DFT results

With DFT-r2SCAN, we obtain for an H atom (of a hydroxyl; nearest O at 0.971 and 2.26 Å; its O has Ga at 2.10 Å (which has 5 O), Zn at 2.14 Å (5 O), In at 2.19 Å (6 O)) at interstitial H (charge -1; as a hydroxyl; nearest metals Ga at 2.3 Å, Ga at 2.5 Å, Ga at 2.6 Å, Zn at 2.6 Å and In at 2.6 Å) in amorphous In-Ga-Zn oxide (In:Ga:Zn = 2:1:2) (remark: such values missed their lab check, which had only other elements; a learned potential made the glass; metals trap two of the electrons, and in HSE06 such forms are almost never as stable as charge +1; includes a lasting rearrangement of the glass) a ²H quadrupole coupling constant C_Q of 0.278 MHz and a ηQ of 0.03.
With rev-vdW-DF2, we obtain for dissociation of adsorbed Al(CH₃)ClF into Al(CH₃)F* and Cl* on Al-terminated ZrAl₃(110) (D0₂₃ structure) (remark: this method puts whole depositions too far uphill) an energy change of the surface reaction, each species adsorbed on its own of 0.03 eV.
Calculations on the aqueous cleavage of the Si-O bond of SiF3-OSiH3 (a cluster model of SiO2) by H3PO4 with H3O⁺ (3 further explicit waters, etchant at 1 mol/L, its parts already together, associative path) with ωB97M-V/C-PCM//B3LYP-D4 (remark: this method missed its lab check; no saddle was found, so a constrained structure stands in for it) yield a relative Gibbs energy of TS3 (Si-O scission, 25 °C, separated reactants = 0) of 76.6 kJ/mol.
With rev-vdW-DF2, we obtain for the band of the O-H stretch of weakly hydrogen-bonded OH bonded to two Zr (one mode per cell) at the reacting site after the step O-H* + HfCl4 → O-HfCl3* + HCl on hydroxylated m-ZrO₂(-111) with 4.5 bridging OH/nm² (slab model with a cell area of 1.3 nm²) (remark: not checked against measurements; the product may have lower forms) an out-of-plane IR intensity per cell of 11 km/mol.